* K2HOCl (P21/m, no. 11), -1% uniaxial strain parallel to [001]: PBEsol+D3 volume per atom 19.8 Å³ per atom